Crystal  System  Theory  Result
Zn + Ba system (two neutral atoms in free space)  spin-polarized (unrestricted), lowest state found  scalar-relativistic r2SCAN  ⟨S²⟩(R = 0.7 Å) 2.01; ⟨S²⟩(R = 0.8 Å) 2.04; ⟨S²⟩(R = 0.9 Å) 2.03; ⟨S²⟩(R = 1 Å) 2.02; ⟨S²⟩(R = 1.1 Å) 2.02; ⟨S²⟩(R = 1.2 Å) 2.02
Ar + W system (two neutral atoms in free space)  spin-polarized (unrestricted), lowest state found  scalar-relativistic r2SCAN  ⟨S²⟩(R = 0.3 Å) 2.01; ⟨S²⟩(R = 0.35 Å) 2.01; ⟨S²⟩(R = 0.4 Å) 2.03; ⟨S²⟩(R = 0.45 Å) 2.02; ⟨S²⟩(R = 0.5 Å) 2.02; ⟨S²⟩(R = 0.6 Å) 2.01